With DFT (PBEsol), we obtain for Zr6CO2 [P-31m] a clean-limit coherence length of 10 nm, a product λ⟨ω²⟩ of EPC constant and mean square phonon frequency of 777 meV², a spread of SC gap Δ(k) over the FS of 17 %, a λL (clean limit) of 99 nm and an Allen–Dynes logarithmic average frequency of 20.4 meV. Calculations on the lanthanum iridium arsenide LaIrAs [I41md] with DFT (PBEsol) yield a clean-limit coherence length of 58 nm, a product λ⟨ω²⟩ of EPC constant and mean square phonon frequency of 114 meV², a spread of SC gap Δ(k) over the FS of 39 %, a λL (clean limit) of 91 nm and an Allen–Dynes logarithmic average frequency of 8.7 meV. With DFT (PBEsol), we obtain for CaCu5-type LaCu5 a clean-limit coherence length of 1174 nm, a product λ⟨ω²⟩ of EPC constant and mean square phonon frequency of 84 meV², a λL (clean limit) of 48 nm and an Allen–Dynes logarithmic average frequency of 10.8 meV. With DFT (PBEsol), we obtain for Rh3H8 [Pm-3m] a clean-limit coherence length of 30 nm, a product λ⟨ω²⟩ of EPC constant and mean square phonon frequency of 4591 meV², a spread of SC gap Δ(k) over the FS of 47 %, a λL (clean limit) of 68 nm and an Allen–Dynes logarithmic average frequency of 38.0 meV. With DFT (PBEsol), we obtain for La2TeI2 [R-3m] a clean-limit coherence length of 3193 nm, a product λ⟨ω²⟩ of EPC constant and mean square phonon frequency of 39 meV², a λL (clean limit) of 85 nm and an Allen–Dynes logarithmic average frequency of 7.3 meV. With DFT (PBEsol), we obtain for Nb2BN [Cmcm] a clean-limit coherence length of 311 nm, a product λ⟨ω²⟩ of EPC constant and mean square phonon frequency of 670 meV², a spread of SC gap Δ(k) over the FS of 272 %, a λL (clean limit) of 49 nm and an Allen–Dynes logarithmic average frequency of 25.8 meV. With DFT (PBEsol), we obtain for the calcium gallium aluminum silicide Ca2GaAlSi2 [P-6m2] a clean-limit coherence length of 200 nm, a product λ⟨ω²⟩ of EPC constant and mean square phonon frequency of 205 meV², a spread of SC gap Δ(k) over the FS of 74 %, a λL (clean limit) of 81 nm and an Allen–Dynes logarithmic average frequency of 12.6 meV. Calculations on CaPdBN [P4/nmm] with DFT (PBEsol) yield a clean-limit coherence length of 2464 nm, a product λ⟨ω²⟩ of EPC constant and mean square phonon frequency of 735 meV², a λL (clean limit) of 97 nm and an Allen–Dynes logarithmic average frequency of 34.2 meV. Calculations on CsCl-type LaTl with DFT (PBEsol) yield a clean-limit coherence length of 1012 nm, a product λ⟨ω²⟩ of EPC constant and mean square phonon frequency of 27 meV², a λL (clean limit) of 69 nm and an Allen–Dynes logarithmic average frequency of 4.4 meV. With DFT (PBEsol), we obtain for the niobium tungsten boride NbWB2 [Amm2] a clean-limit coherence length of 223 nm, a product λ⟨ω²⟩ of EPC constant and mean square phonon frequency of 868 meV², a spread of SC gap Δ(k) over the FS of 41 %, a λL (clean limit) of 39 nm and an Allen–Dynes logarithmic average frequency of 28.7 meV. Calculations on intermetallic Nb6ReRh [Pm-3] with DFT (PBEsol) yield a clean-limit coherence length of 68 nm, a product λ⟨ω²⟩ of EPC constant and mean square phonon frequency of 270 meV², a spread of SC gap Δ(k) over the FS of 29 %, a λL (clean limit) of 58 nm and an Allen–Dynes logarithmic average frequency of 18.6 meV. With DFT (PBEsol), we obtain for intermetallic BaPtCd2 [Cmcm] a clean-limit coherence length of 3116 nm, a product λ⟨ω²⟩ of EPC constant and mean square phonon frequency of 39 meV², a λL (clean limit) of 59 nm and an Allen–Dynes logarithmic average frequency of 8.4 meV. Calculations on BaRhSb2 [Cmcm] with DFT (PBEsol) yield a clean-limit coherence length of 1553 nm, a product λ⟨ω²⟩ of EPC constant and mean square phonon frequency of 73 meV², a λL (clean limit) of 67 nm and an Allen–Dynes logarithmic average frequency of 10.5 meV. Calculations on NaCl-type indium(II) selenide with DFT (PBEsol) yield a clean-limit coherence length of 67 nm, a product λ⟨ω²⟩ of EPC constant and mean square phonon frequency of 123 meV², a spread of SC gap Δ(k) over the FS of 22 %, a λL (clean limit) of 43 nm and an Allen–Dynes logarithmic average frequency of 8.8 meV. With DFT (PBEsol), we obtain for the zirconium aluminum hydride Zr3AlH [Pm-3m] a clean-limit coherence length of 160 nm, a product λ⟨ω²⟩ of EPC constant and mean square phonon frequency of 332 meV², a spread of SC gap Δ(k) over the FS of 21 %, a λL (clean limit) of 61 nm and an Allen–Dynes logarithmic average frequency of 17.6 meV. Calculations on Ta2GaC MAX phase [P63/mmc] with DFT (PBEsol) yield a clean-limit coherence length of 2069 nm, a product λ⟨ω²⟩ of EPC constant and mean square phonon frequency of 438 meV², a λL (clean limit) of 47 nm and an Allen–Dynes logarithmic average frequency of 19.6 meV.